tetragonal PbZr3 [No. 139] was studied in r2SCAN meta-GGA, where its energy relative to competing phases equals 42 meV/atom and its D(E_F) equals 0.88 per eV per atom.
Within r2SCAN meta-GGA, tetragonal TlHg2Sm2K [No. 123] is found to have an energy relative to competing phases of 22 meV/atom and a D(E_F) of 0.60 per eV per atom.
orthorhombic AgCsICl [No. 36] was studied in r2SCAN+rVV10, where its energy relative to competing phases equals 44 meV/atom.
Within r2SCAN meta-GGA, W3O6(BO3)2 [P1] is found to have an energy relative to competing phases of 37 meV/atom.
Within r2SCAN meta-GGA, Hg3Ge3Si5O17 [P1] is found to have an energy relative to competing phases of 43 meV/atom.
monoclinic V2O5 [No. 12] was studied in r2SCAN+rVV10, where its energy relative to competing phases equals 49 meV/atom.
orthorhombic Ca2Si [Pnma] was studied in r2SCAN meta-GGA, where its energy relative to competing phases equals -43 meV/atom.
Na2Sr2PbO5 [C2] was studied in r2SCAN meta-GGA, where its energy relative to competing phases equals 22 meV/atom.
orthorhombic CdMgK2P2 [No. 72] was studied in r2SCAN+rVV10, where its energy relative to competing phases equals -4 meV/atom.
Within r2SCAN meta-GGA, BaAgO2 [P42/mmc] is found to have an energy relative to competing phases of 49 meV/atom and a D(E_F) of 0.10 per eV per atom.
Within r2SCAN+rVV10, triclinic ReHgO4 [No. 2] is found to have an energy relative to competing phases of -26 meV/atom.
monoclinic Li2CaS2O8 [No. 15] was studied in r2SCAN meta-GGA, where its energy relative to competing phases equals 29 meV/atom.
Within r2SCAN meta-GGA, trigonal Be2ThH2 [No. 164] is found to have an energy relative to competing phases of 59 meV/atom and a D(E_F) of 0.09 per eV per atom.
orthorhombic InBF4 [No. 60] was studied in r2SCAN+rVV10, where its energy relative to competing phases equals 14 meV/atom.
orthorhombic BeCdSi2O6 [No. 21] was studied in r2SCAN meta-GGA, where its energy relative to competing phases equals 74 meV/atom.
rhombohedral Bi2YLu [No. 166] was studied in r2SCAN meta-GGA, where its energy relative to competing phases equals 1 meV/atom and its D(E_F) equals 0.11 per eV per atom.
triclinic VMoO6H [No. 1] was studied in r2SCAN meta-GGA, where its energy relative to competing phases equals 37 meV/atom.
GeIBr [Pmmn] was studied in rev-vdW-DF2, where its energy relative to competing phases equals 39 meV/atom.
rhombohedral Tl2(C3H6)(B12H12) [No. 146] was studied in r2SCAN+rVV10, where its energy relative to competing phases equals 45 meV/atom.
orthorhombic CdHgMg [No. 62] was studied in r2SCAN meta-GGA, where its energy relative to competing phases equals 29 meV/atom and its D(E_F) equals 0.32 per eV per atom.
trigonal In2CdTe3 [No. 156] was studied in r2SCAN+rVV10, where its energy relative to competing phases equals 68 meV/atom.
Within r2SCAN+rVV10, orthorhombic RhNa2H3 [No. 71] is found to have an energy relative to competing phases of 57 meV/atom and a D(E_F) of 0.13 per eV per atom.
hexagonal Ti3C2N [No. 194] was studied in r2SCAN meta-GGA, where its energy relative to competing phases equals 68 meV/atom and its D(E_F) equals 0.29 per eV per atom.
Within r2SCAN meta-GGA, Li2Tl2SiO4 [C2] is found to have an energy relative to competing phases of 92 meV/atom.
Within r2SCAN meta-GGA, hexagonal Li5BCH2 [No. 187] is found to have an energy relative to competing phases of 45 meV/atom.
KW2O6 [P4/mmm] was studied in r2SCAN meta-GGA, where its energy relative to competing phases equals 35 meV/atom and its D(E_F) equals 0.15 per eV per atom.
monoclinic ZrNI [No. 9] was studied in r2SCAN+rVV10, where its energy relative to competing phases equals 55 meV/atom.
CsGaF3 [P-3m1] was studied in r2SCAN meta-GGA, where its energy relative to competing phases equals 69 meV/atom.
orthorhombic SnCl2 [Pnma] was studied in r2SCAN+rVV10, where its energy relative to competing phases equals 30 meV/atom.
HoAgCdZn [F-43m] was studied in r2SCAN meta-GGA, where its energy relative to competing phases equals 20 meV/atom and its D(E_F) equals 0.36 per eV per atom.
monoclinic VO2F [No. 11] was studied in r2SCAN+rVV10, where its energy relative to competing phases equals 8 meV/atom.
Within r2SCAN meta-GGA, hexagonal Ni3RbSe4 [No. 191] is found to have an energy relative to competing phases of 40 meV/atom and a D(E_F) of 0.52 per eV per atom.